Calculated properties

## C3H5N9 (P-1, No. 2), biaxially strained by -1% in the (001) plane
rVV10 results
calculated smallest direct gap: 3.174 eV

## GeCl3 (R-3, No. 148), external pressure of 1 GPa
evGW0@r²SCAN results
calculated smallest direct gap: 6.971 eV
median energy of the optical transitions: 12.32 eV

## BeLi2SiTe4 (P1, No. 1), biaxially strained by +4.5% in the (001) plane
PBEsol results
calculated smallest direct gap: 0.623 eV

## rubidium niobate (RbNbO3) (P4mm, No. 99)
HSE06 results
calculated smallest direct gap: 4.149 eV